Simulation summary

compound; space group; method; remark; ΔE (vs. Amm2 phase) [meV atom⁻¹]
CoFe; #65; r²SCAN; doubtful: it includes the strain energy of another functional's geometry; 2.66
SrTiO₃ (strontium titanium oxide); #99; PBEsol; -; 0.09
BaSrZr₂O₆; #123; rigid-ion Morse (force field); -; 0.00
tetragonal barium titanium oxide; #99; PBEsol; -; 0.70
SiSn; Fm-3m; PET-OMat-S (machine-learned potential); -; 18.64
CsNbO₃ (cesium metaniobate); #160; PBEsol; doubtful: it includes the strain energy of another functional's geometry; 29.21